Simulation summary

amorphous SiO2/largely crystalline HfO2 with a mixed oxide layer of 50% Ba and 50% Pa was studied in DFT-r2SCAN (remark: a learned potential made the glass), where its ΔVt equals -0.665 V, its thickness increase equals 3.211 Å and its energy per cation relative to the crystalline oxide equals -0.834 eV.
the interface of CaxPb1−xSnO3 (x = 0.5) with lanthanum gallate, coherently strained to (001)-oriented BaTiO3 was studied in a dielectric-dependent hybrid + SOC (remark: this method failed a lab check: barrier for electrons), where its conduction-band edge of LaGaO3 above that of Ca0.5Pb0.5SnO3 equals 1.243 eV.
zinc tungstate (010) (P2/c) with a hafnium(10-10) (P63/mmc) overlayer was studied in r²SCAN+rVV10 (remark: this method failed a lab check: work of separation), where its W_sep equals 2.56 J/m².
Pbam Y4C5(100) on F-43m ZnSe(110) was studied in r²SCAN+rVV10, where its d_min (film–substrate) equals 2.18 Å and its potential step due to the interface dipole equals -1.16 eV.
Within DFT-r2SCAN, NiSi(001)/Si(001) interface with La substituted for Ni (1.12·10¹⁴ at./cm²) (remark: another sort of site lies lower; the contact is strongly strained; an idealized interface; this method failed its lab check) is found to have an E_rel (Si site, NiSi interior, main interface site = 0) of 3.75 eV.
a samarium contact to Ga2AsSb(001) was studied in r²SCAN with HSE06 band edges (remark: this method failed a lab check: a barrier's change between two contacts on one III–V crystal; this method failed a lab check: a barrier's change between two nitrides or other such compounds on Si or Ge; 4f levels left out), where its Schottky barrier height for electrons equals -0.29 eV and its Schottky barrier height for holes equals 0.70 eV.
Within r²SCAN with HSE06 band edges, K on BP(110) (remark: this method failed a lab check: a barrier's change between two contacts on one III–V crystal; this method failed a lab check: a barrier's change between two nitrides or other such compounds on Si or Ge) is found to have a Schottky barrier height for electrons of 1.14 eV and a Schottky barrier height for holes of 0.81 eV.
Within HSE06 + SOC, the interface of InxGa1−xP (x = 0.5) with germanium, coherently strained to (110)-oriented Ge (remark: this method failed a lab check: barrier for electrons) is found to have a conduction-band edge of Ge above that of In0.5Ga0.5P of -0.229 eV.